Simulation summary

According to PET-OMat-S (machine-learned potential), a chlorine dopant on a phosphorus site (6-fold site) in monoclinic tungsten diphosphide (1 in 24) has a ΔE$_{sub}$ of 1.92 eV.